{"compound": "gas-phase reaction WOCl4(PH3) → WOCl4 + PH3", "method": "a collision-limit estimate on r²SCAN-D4//PBE0-D3(BJ)", "remark": "not checked against measurements; at the collision or kT/h limit", "log10 of an upper bound on the high-pressure rate constant in s⁻¹ at 300 °C": 13.1}